Calculated properties

Crystal  Case  Theory  Remark  Vertical emission energy if radiative (electron capture at charge 0) [eV]  Vertical photoionization energy (electron release from charge -1) [eV]  Vertical emission energy if radiative (hole capture at charge -1) [eV]  Vertical photoionization energy (hole release from charge 0) [eV]
low quartz (SiO₂)  P-O pair (P_{Si}–Oᵢ), net magnetization 1 μB (q = 0), 0 μB (q = -1), metastable geometry for q = 0  HSE06  such energies were too low in their lab check  2.74  6.92  0.90  5.08